r2SCAN gives VAl5 (P6322) a states at the Fermi level of 0.47 per eV per atom.

r2SCAN+rVV10 gives Y2PtSb (Amm2) a states at the Fermi level of 0.38 per eV per atom.

r2SCAN+U+rVV10 predicts that RbV2Br6 (C2/m) has a states at the Fermi level of 0.41 per eV per atom.

r2SCAN predicts that SrRh3Ge2 (P6/mmm) has a states at the Fermi level of 0.32 per eV per atom.

r2SCAN gives SrRh2Ga9 (P6/mmm) a states at the Fermi level of 0.14 per eV per atom.

r2SCAN gives Zr5Si (Cmmm) a states at the Fermi level of 1.37 per eV per atom.

r2SCAN gives CaRu2Ga2B (P4/mmm) a states at the Fermi level of 0.34 per eV per atom.

r2SCAN gives Zr6RhS2 (Pnnm) a states at the Fermi level of 0.71 per eV per atom.

r2SCAN predicts that MoMnFe (R-3m) has a states at the Fermi level of 0.84 per eV per atom.

r2SCAN predicts that NbGa2 (Pnma) has a states at the Fermi level of 0.33 per eV per atom.

r2SCAN gives Sr3PtAg (P21/c) a states at the Fermi level of 0.51 per eV per atom.

r2SCAN gives Y3Mg3NiPt2 (P-62m) a states at the Fermi level of 0.85 per eV per atom.

r2SCAN predicts that YMg4Al2 (Cmmm) has a states at the Fermi level of 0.36 per eV per atom.

r2SCAN gives Ba5PdAu2N (Cmc21) a states at the Fermi level of 0.60 per eV per atom.

r2SCAN gives YbPtP (P-6m2) a states at the Fermi level of 1.34 per eV per atom.

r2SCAN gives Ca2Zn10Al (Pnnm) a states at the Fermi level of 0.25 per eV per atom.